[r2SCAN+rVV10] MoSi2(101) on a cubic CdSe(110) substrate: minimum interfacial distance = 2.28 Å, interfacial dipole energy = 0.702 eV